First-principles data

HfO₄Pd in Pnc2 was studied in r²SCAN, where its bulk modulus B0 equals 201 GPa.

Within r²SCAN+rVV10, a hexagonal Ru (0001)/cubic CaO (100) stack is found to have a closest atomic contact across the interface of 2.39 Å and an interface dipole barrier of 2.91 eV.

Within r²SCAN+rVV10, P6/mmm FeSn(0001) on P-3m1 SrMg2Sb2(0001) (remark: this method failed a lab check: work of separation) is found to have an ideal work of separation of 1.32 J m⁻².

Within r²SCAN+rVV10, a hexagonal MoS₂ (0001)/cubic InP (110) stack, coincidence cell 3 is found to have an ideal work of separation of 0.253 J m⁻², a closest atomic contact across the interface of 3.14 Å and an interface dipole barrier of 0.0833 eV.

Within r²SCAN+rVV10 with HSE06 band edges, cubic Li₃Sb (111)/cubic SiC₂N₄ (111) is found to have a valence-band edge of the film above that of the substrate of 3.54 eV and a conduction-band edge of the film above that of the substrate of -0.995 eV.

Within r²SCAN+rVV10, an orthorhombic GdGaO₃ (110)/hexagonal GaN (101̄0) stack is found to have an ideal work of separation of 2.00 J m⁻², a closest atomic contact across the interface of 1.88 Å and an interface dipole barrier of -0.450 eV.

InGaP₂ (001) covered by RhSi was studied in r²SCAN with HSE06 band edges (remark: this method failed a lab check: a barrier's change between two contacts on one III–V crystal; this method failed a lab check: a barrier's change between two nitrides or other such compounds on Si or Ge), where its Schottky barrier height for electrons equals 0.890 eV and its Schottky barrier height for holes equals 0.843 eV.

cubic BN (110)/tetragonal HfSiO₄ (110) was studied in r²SCAN+rVV10 with HSE06 band edges, where its valence-band edge of the film above that of the substrate equals 2.96 eV and its conduction-band edge of the film above that of the substrate equals 1.46 eV.

Within r²SCAN, a (110)-oriented PTi₃ surface in P4₂/n is found to have an E_vac − EF of 3.24 eV.

Within r²SCAN+rVV10, a rhombohedral Al₂O₃ (0001)/cubic InP (111)A stack, coincidence cell 2 is found to have an ideal work of separation of 1.12 J m⁻², a closest atomic contact across the interface of 2.36 Å and an interface dipole barrier of -0.694 eV.

V3CAs in Cmcm was studied in r²SCAN, where its magnetic moment equals 0.00 μB/atom.

cubic RbF (100)/trigonal CaCd₂Sb₂ (0001) was studied in r²SCAN+rVV10 with HSE06 band edges, where its valence-band edge of the film above that of the substrate equals -5.07 eV and its conduction-band edge of the film above that of the substrate equals 2.09 eV.

Within r²SCAN+rVV10, a trigonal MgBr₂ (0001)/monoclinic LaVO₄ (010) stack is found to have an ideal work of separation of 0.225 J m⁻², a closest atomic contact across the interface of 3.02 Å and an interface dipole barrier of -0.267 eV.

Within r²SCAN, magnetoplumbite-type Ga₁₂O₁₉Sr is found to have an in-plane strain for the best match to the GaN(0001) substrate without symmetry breaking of 4.9 %, a smallest commensurate supercell area on GaN(0001) with strain ≤ 2% of 114 Å², an in-plane strain for the best simple symmetry-conserving match to (0001)-oriented GaN of 4.9 % and a misfit strain for the best simple lattice match to GaN(0001) of 4.9 %.

Within r²SCAN+rVV10, a cubic Pd (111)/cubic ThN (111) stack is found to have an ideal work of separation of 5.02 J m⁻², a closest atomic contact across the interface of 2.59 Å and a CPD of 1.62 eV.

Within r²SCAN+rVV10, a W (110) (Im3̄m)/trigonal ZrTe₂ (0001) stack is found to have an ideal work of separation of 1.48 J m⁻², a closest atomic contact across the interface of 2.72 Å and a CPD of 0.0346 eV.